Calculated properties

According to rev-vdW-DF2, Ir(acac)(CO)$_2$ on Ir(211) at a precoverage of 4.4 Al per nm² (1.82 nm² cell, acac: acetylacetonate) (remark: this method missed its lab check on clean surfaces; an adsorbed state may be short-lived) has a ΔE$_{ads}$ (negative for stable adsorption) of -3.88 eV and a shift in adsorption energy vs. the clean surface (positive if weaker) of 0.48 eV.
At the r²SCAN level, an In atom (bonded to 5 O; 3.57 Å from the defect) at interstitial H (charge -1; as H on metal; nearest metals Ga at 1.8 Å, In at 1.9 Å, Zn at 3.0 Å, In at 3.4 Å and In at 3.4 Å) in In-Ga-Zn oxide (amorphous, 3:1:1 metal atomic ratio) (remark: not checked against measurements; a learned potential made the glass; usually not the lowest form at this charge; without the cell's charged background, about 0.2 eV higher per unit of positive charge; with the core hole its sign may differ) shows an initial-state In 1s binding energy relative to the average for indium in the defect-free film of -0.05 eV and an In 1s BE shift (initial state only, same atom, defective minus pristine) of -0.04 eV.
At the r2SCAN with half a core hole level, an O atom (neighbours Ga at 1.96 Å (which has 5 O), In at 2.11 Å (6 O), In at 2.19 Å (6 O), In at 2.27 Å (5 O); 2.09 Å from the defect) at an O vacancy (charge 0; the missing O was bonded to 2 In and 2 Ga; nearest metals Ga at 1.3 Å, In at 1.9 Å, In at 2.2 Å, Ga at 2.6 Å and Ga at 3.6 Å) in amorphous In-Ga-O with In:Ga = 1:1 (broadening = 1 eV, energy calibrated to expt. ZnO peak) (remark: not checked against measurements; a learned potential made the glass) shows an O K-edge σ$_{abs}$ at peak 1 of 3 of 1.02 Mb, a σ$_{abs}$ at O K-edge peak 2 of 3 of 0.88 Mb and a σ$_{peak}$ (O K-edge XAS, peak 3 of 3) of 0.90 Mb.
At the r2SCAN on HSE06 geometries level, Zr on Y's site next to a vacancy of Y in cubic Y2O3 in Ia-3 (charge -1, spin 1/2, on the Y site with 6 O at a mean 2.28 Å and the Y site with 6 O at a mean 2.28 Å, about C1 symmetry, nucleus: O with 4 Y at 2.26 to 2.32 Å, 2.79 Å from the atom with the most spin) (remark: this charge is never the stable one) shows a C$_Q$(¹⁷O) of -1.54 MHz and a spin density integrated over the atom's Voronoi cell of 0.059 electrons.
According to r2SCAN+rVV10, a shorted capacitor of polar (Pca21) Hf0.5Zr0.5O2 (001) between O-ended RuO2(100) electrodes (8 cation planes thick, ordered alloy, rutile RuO2 strained to fit the film, abrupt single-domain model, polarization counted from cubic fluorite, with 1/2 O removed and 1/2 N added for each outermost cation at its top interface, polarized toward the top interface) (remark: not checked against measurements; an electrode reconstructed; the film became distorted at an interface) has a zero-field out-of-plane polarisation of the structure at the film centre, referenced to the cubic fluorite phase of 30.8 μC cm⁻², an electric displacement field at the center of the film of 25.9 μC cm⁻² and a mid-film strain along the film normal, referenced to bulk with identical in-plane lattice constants of 0.5 %.
At the LC-ωPBE-D3(BJ)/SMD//B3LYP-D4 level, the aqueous cleavage of the Si-Ge bond of Si(GeH3)2(OH)-GeH3 (a cluster model of SiGe) by water (helped by NH3) (3 further explicit waters, etchant at 1 mol/L, direct path with no adduct) (remark: this method missed its lab check; the change with temperature is unreliable; ωB97M-V's barriers for Ge and SiGe are far above those from measured etch rates) shows a log10 of the pseudo-first-order Eyring rate constant per bond in s⁻¹ at 80 °C and 1 mol/L etchant of 2.4.
According to r²SCAN, the point defect Hf$_{\mathrm{Cd}}$ in CdTe (charge +2, atom: Cd with 4 Te at 2.81 to 2.98 Å, 4.7 Å from the defect) has a net Bader charge on Cd in the ground state of 0.60 e and a change in Cd Bader charge relative to the perfect crystal of 0.00 e.
According to ωB97M-V//ωB97X-D3(BJ), an intermediate of the gas-phase ligand exchange Sc(Me-amd)3 + BH3 → ScH(Me-amd)2 + BH2N(C(CH3)(NCH3))(CH3) (singlet, with both the old and the new bonds; Me-amd: N,N'-dimethylacetamidinate) (remark: not checked against measurements) has a H$_{rel}$ (298 K, separated reactants as zero) of -190.7 kJ/mol.